DFT results

compound  symmetry  functional  remark  result
tetragonal Cu3Pd12Ti  P4/mmm, #123  r²SCAN  -  resistivity times mean free path along worst axis 16.7 ×10⁻¹⁶ Ω m²
tetragonal InPdSc2  P4/mmm, #123  r²SCAN  -  states at the Fermi level 0.57 per eV per atom
Sc6Ru5As  Immm  r²SCAN  -  colour CIELAB (L*) 73; colour CIELAB (a*) 0.00; colour CIELAB (b*) 3; colour CIELAB (C*) 3
tetragonal ScLa2Si2  P4/mbm, #127  r²SCAN  -  colour CIELAB (L*) 76; colour CIELAB (a*) 1; colour CIELAB (b*) 6; colour CIELAB (C*) 6
tetragonal Ir4NiLa2Ge3  P-4m2, #115  r²SCAN  -  sizes of spin moments (with spin-orbit coupling, Ni) 0.51 μB
trigonal PdLaSbO6  P-31c, #163  r²SCAN  -  electron effective mass 3.20 m_e
monoclinic OsPbBr6  C2/c, #15  r²SCAN+rVV10  -  mean Bader basin volume (Pb) 24.5 Å³; mean Bader basin volume (Os) 15.3 Å³; mean Bader basin volume (Br) 31.7 Å³
hexagonal Ti3GeN2  P63/mmc, #194  r²SCAN  -  unscreened plasma energy of free electrons 3.63 eV; least unscreened plasma energy over polarisations 3.47 eV; lowest plasmon 16.03 eV; plasmonic quality −ε1/ε2 at 633 nm 0.69; sunlight absorbed by an opaque piece 34 %; daylight through a 10 nm film 25 %
tetragonal Pd2YP2  P4/nmm, #129  r²SCAN  -  electrons per atom (filled shells, Y 4d) 2.1; band centre from the Fermi level (filled shells, Y 4d) -3.13 eV; electrons per atom (filled shells, Pd 4d) 9.1; band centre from the Fermi level (filled shells, Pd 4d) -4.29 eV; electrons per atom (filled shells, P 3p) 3.7; band centre from the Fermi level (filled shells, P 3p) -4.56 eV
cubic Ni2O3  Ia-3, #206  r²SCAN+U  metallic, and in good metals electrons carry most of the heat  bulk over shear modulus 2.18; longitudinal sound speed 7.21 km/s; transverse sound speed 3.85 km/s; mean sound speed 4.30 km/s; Debye temperature 605 K; minimum lattice thermal conductivity 1.9 W/(m K)
hexagonal GaAuO2  P63/mmc, #194  r²SCAN  -  r2SCAN gap without the coupling 0.27 eV
orthorhombic Zn5FeTi6  Immm, #71  r²SCAN  -  nearest neighbours (Ti–Fe) 2.59 Å; nearest neighbours (Ti–Zn) 2.65 Å
PdTcF6  R-3  r²SCAN  -  hole mass (in the ab plane) 9.5 m_e; hole mass (along c) 8.4 m_e
hexagonal ScYCTe  P-6m2, #187  r²SCAN  -  width of hyperbolic range 0.00 eV; mean interband ε2 from 800 to 2500 nm 5.4
orthorhombic Co5Mg2P3  Cmc21, #36  r²SCAN  -  nearest neighbours (Co–P) 2.17 Å; nearest neighbours (Mg–P) 2.47 Å; nearest neighbours (Mg–Co) 2.61 Å
orthorhombic Ba5As4  Cmce, #64  r²SCAN+rVV10  -  mean Bader basin volume (Ba) 29.4 Å³; mean Bader basin volume (As) 40.8 Å³